[r²SCAN0] Magnéli phase tetratitanium heptaoxide: spin moment per Ti atom = 0.69 Bohr magnetons